DFT results

Task: estimate the LAK result for YScAlN3 in P3m1.
Answer: softest optical mode frequency at q = 0 (negative if unstable) 148.6 cm⁻¹

Task: estimate the PBEsol result for Ag3VSSe3 in R3m.
Answer: softest optical mode frequency at q = 0 (negative if unstable) 38.98 cm⁻¹

Task: estimate the EAM (force field) result for Au3CuAg2 in C2/m.
Answer: softest optical mode frequency at q = 0 (negative if unstable) 70.89 cm⁻¹

Q: What does r2SCAN+D3(BJ) give for MnV2S6 in C2/m (remark: doubtful)?
A: The softest optical mode frequency at q = 0 (negative if unstable) is 108.4 cm⁻¹.

Task: estimate the r²SCAN result for CsRbZn2Bi2 in P4mm.
Answer: softest optical mode frequency at q = 0 (negative if unstable) 27.03 cm⁻¹

Task: estimate the PBEsol result for CaNiGe in P4/nmm.
Answer: softest optical mode frequency at q = 0 (negative if unstable) 77.50 cm⁻¹

Q: What does PET-OMat-S (machine-learned potential) give for In2Al2N3As in Cmm2 (under 4.5 GPa pressure)?
A: The softest optical mode frequency at q = 0 (negative if unstable) is 82.48 cm⁻¹.

Q: What does r²SCAN give for LiHg2TlSe2S2 in C2?
A: The softest optical mode frequency at q = 0 (negative if unstable) is 26.59 cm⁻¹.

Task: estimate the SevenNet-l3i5 (machine-learned potential) result for Cr3B4 in Immm.
Answer: softest optical mode frequency at q = 0 (negative if unstable) 152.8 cm⁻¹

Q: What does PET-OMAD-S (machine-learned potential) give for KMgRhCl6 in P312?
A: The softest optical mode frequency at q = 0 (negative if unstable) is 67.88 cm⁻¹.

Task: estimate the PBEsol result for AlBNP in P3m1 (-3% uniaxial strain along [1-100]).
Answer: softest optical mode frequency at q = 0 (negative if unstable) 175.6 cm⁻¹, mean κ_lat (T = 300 K) 209.6 W/mK, κ_lat ⊥ c at 300 K 250.5 W/mK, lattice thermal conductivity κL along c at 300 K 127.7 W/mK and mean κ_lat of the monoisotopic crystal at T = 300 K 214.4 W/mK

Q: What does LDA give for CdHfO3 in R-3?
A: The softest optical mode frequency at q = 0 (negative if unstable) is 114.0 cm⁻¹.

Task: estimate the PBEsol result for KLi2P in R-3m.
Answer: softest optical mode frequency at q = 0 (negative if unstable) 73.98 cm⁻¹

Q: What does r²SCAN give for Ta2Pb in I4/mmm (-2.4% (110) biaxial strain)?
A: The softest optical mode frequency at q = 0 (negative if unstable) is 117.5 cm⁻¹.

Task: estimate the LDA result for L12 TaRh3 in Pm-3m (+2.4% strain applied along the [001] axis).
Answer: softest optical mode frequency at q = 0 (negative if unstable) 120.5 cm⁻¹

Q: What does PBEsol give for V3MoSi2Ge2 in Pmm2?
A: The softest optical mode frequency at q = 0 (negative if unstable) is 106.5 cm⁻¹, the e-ph coupling constant is 0.417 and the 300 K electron mean free path is 4.880 nm.